First-principles data

Within vdW-DF3-opt2, AuCaGa$_{6}$ in P4/mmm, No. 123 (pressure: 10 GPa) is found to have a calculated VBM–CBM gap of 0.0 eV.
MnNi$_{4}$Pd$_{2}$Pt in P4/mmm, No. 123 was studied in DFT-PBEsol, where its N(E) within ~0.2 eV of E$_{F}$ equals 1.467 states/eV per atom, its DOS spin polarization near E$_{F}$ equals -39.56 %, its G$_{H}$ equals 87.77 GPa, its Hill-averaged Young's modulus equals 229.9 GPa, its C$_{11}$ equals 282.0 GPa and its C$_{12}$ equals 166.8 GPa.
Within SevenNet-0+D3(BJ) (machine-learned potential), MgSbSe$_{3}$ in R$\bar{3}$, No. 148 is found to have an atomic volume of 26 Å^3/atom.
Within DFT-r2SCAN, In$_{3}$N$_{7}$Sc$_{4}$ in I4/mmm, No. 139 (biaxially strained by -1% in the (001) plane) is found to have a strain perpendicular to the (001) plane of 0.807 %.